Sc6SiS5 (C2/m, No. 12) | anisotropic Eliashberg theory in r²SCAN | superconducting temperature by anisotropic Eliashberg theory in r2SCAN, with any correction for spin-orbit coupling 0.4 K
Sc3GeS2 (Immm) | anisotropic Eliashberg theory in r²SCAN | superconducting temperature by anisotropic Eliashberg theory in r2SCAN, with any correction for spin-orbit coupling 0.0 K
Ti3InC4 (Pm-3m) | anisotropic Eliashberg theory in r²SCAN | superconducting temperature by anisotropic Eliashberg theory in r2SCAN, with any correction for spin-orbit coupling 1.5 K
V2C (P-3m1) | anisotropic Eliashberg theory in r²SCAN | superconducting temperature by anisotropic Eliashberg theory in r2SCAN, with any correction for spin-orbit coupling 0.0 K
Zr4AlGe (I422, No. 97) | anisotropic Eliashberg theory in r²SCAN | superconducting temperature by anisotropic Eliashberg theory in r2SCAN, with any correction for spin-orbit coupling 0.4 K
CaRhIn4 (Pmma, No. 51) | anisotropic Eliashberg theory in r²SCAN | superconducting temperature by anisotropic Eliashberg theory in r2SCAN, with any correction for spin-orbit coupling 0.0 K
Ca2N (R-3m) | anisotropic Eliashberg theory in r²SCAN | superconducting temperature by anisotropic Eliashberg theory in r2SCAN, with any correction for spin-orbit coupling 0.0 K
La2Cu15Al2 (R-3m, No. 166) | anisotropic Eliashberg theory in r²SCAN | superconducting temperature by anisotropic Eliashberg theory in r2SCAN, with any correction for spin-orbit coupling 0.7 K
Y2AgAl3 (R-3m, No. 166), spin-orbit: if heavy | anisotropic Eliashberg theory in r²SCAN | superconducting temperature by anisotropic Eliashberg theory in r2SCAN, with any correction for spin-orbit coupling 0.1 K
Ca2LaRh (Pnma, No. 62), spin-orbit: if heavy | anisotropic Eliashberg theory in r²SCAN | superconducting temperature by anisotropic Eliashberg theory in r2SCAN, with any correction for spin-orbit coupling 0.0 K
CrB-type YGe (Cmcm) | anisotropic Eliashberg theory in r²SCAN | superconducting temperature by anisotropic Eliashberg theory in r2SCAN, with any correction for spin-orbit coupling 0.0 K
Y3InN (Pm-3m, No. 221) | anisotropic Eliashberg theory in r²SCAN | superconducting temperature by anisotropic Eliashberg theory in r2SCAN, with any correction for spin-orbit coupling 0.0 K
MgRh3H (Pm-3m, No. 221) | anisotropic Eliashberg theory in r²SCAN | superconducting temperature by anisotropic Eliashberg theory in r2SCAN, with any correction for spin-orbit coupling 0.0 K
Ti2AlB2 (P-6m2, No. 187), spin-orbit: if heavy | anisotropic Eliashberg theory in r²SCAN | superconducting temperature by anisotropic Eliashberg theory in r2SCAN, with any correction for spin-orbit coupling 0.0 K
Ba2Zn6Ge3 (P-62m, No. 189) | anisotropic Eliashberg theory in r²SCAN | superconducting temperature by anisotropic Eliashberg theory in r2SCAN, with any correction for spin-orbit coupling 2.0 K
Mo3B4 (Immm, No. 71) | anisotropic Eliashberg theory in r²SCAN | superconducting temperature by anisotropic Eliashberg theory in r2SCAN, with any correction for spin-orbit coupling 13.0 K
Nb4NiGa (P4/mcc, No. 124) | anisotropic Eliashberg theory in r²SCAN | superconducting temperature by anisotropic Eliashberg theory in r2SCAN, with any correction for spin-orbit coupling 4.0 K
LaRhGe2 (Cmcm, No. 63) | anisotropic Eliashberg theory in r²SCAN | superconducting temperature by anisotropic Eliashberg theory in r2SCAN, with any correction for spin-orbit coupling 1.8 K
Mg3TiNi2 (Fd-3m, No. 227) | anisotropic Eliashberg theory in r²SCAN | superconducting temperature by anisotropic Eliashberg theory in r2SCAN, with any correction for spin-orbit coupling 0.0 K
Nd3As2Se (Immm, No. 71) | anisotropic Eliashberg theory in r²SCAN | superconducting temperature by anisotropic Eliashberg theory in r2SCAN, with any correction for spin-orbit coupling 0.0 K
PrZn2P2 (P-3m1, No. 164) | anisotropic Eliashberg theory in r²SCAN | superconducting temperature by anisotropic Eliashberg theory in r2SCAN, with any correction for spin-orbit coupling 1.0 K
Sr2PdAl2 (C2/c, No. 15) | anisotropic Eliashberg theory in r²SCAN | superconducting temperature by anisotropic Eliashberg theory in r2SCAN, with any correction for spin-orbit coupling 0.4 K
CaTi4Rh5 (P4/mmm, No. 123) | anisotropic Eliashberg theory in r²SCAN | superconducting temperature by anisotropic Eliashberg theory in r2SCAN, with any correction for spin-orbit coupling 11.0 K
Ti3ZnN (Cmcm, No. 63) | anisotropic Eliashberg theory in r²SCAN | superconducting temperature by anisotropic Eliashberg theory in r2SCAN, with any correction for spin-orbit coupling 0.4 K